Simulation summary

Compound  Symmetry  Case  Functional  Remark  Result
antiperovskite Yb3PbO  -  Sc incorporated on the Yb sublattice (Sc_{Yb}), 8.33% Sc doping  PBEsol  doubtful: the average over energy may be far from the value at the Fermi level itself, and can even change the other way  electronic density of states near the Fermi level (within about 0.4 eV) 2.759 states/eV per atom
V3RuTe6  No. 148  -  HSE06  not the ground state  electronic density of states near the Fermi level (within about 0.4 eV) 0.369 states/eV per atom; spin polarization near the Fermi level 19.81 %; maximum local spin moment 2.546 μ_B
Zr5AlPb2  C2/c  Ge substituting for Al, 1 in 4  r2SCAN+SOC  -  electronic density of states near the Fermi level (within about 0.4 eV) 0.850 states/eV per atom
Zn2AlTe4  P-42m  -  r2SCAN+rVV10  -  electronic density of states near the Fermi level (within about 0.4 eV) 0.525 states/eV per atom
PtNiSb4  No. 10  neutral Pt-on-Sb antisite (Pt_{Sb}) (next to 2 Ni, 1 Pt and 1 Sb), 24-atom supercell  AM05  -  electronic density of states near the Fermi level (within about 0.4 eV) 0.401 states/eV per atom
Ta3Ni  No. 223  neutral vacancy on the Ta sublattice (V_{Ta}), 32-atom supercell  v2-sregTM  -  electronic density of states near the Fermi level (within about 0.4 eV) 0.876 states/eV per atom
Ti2NbSn  Fm-3m  -  HSE06  -  electronic density of states near the Fermi level (within about 0.4 eV) 0.588 states/eV per atom
CsCl-type LaTl  Pm-3m  neutral B interstitial, 32-atom cell  vdW-DF3-opt2  -  electronic density of states near the Fermi level (within about 0.4 eV) 0.877 states/eV per atom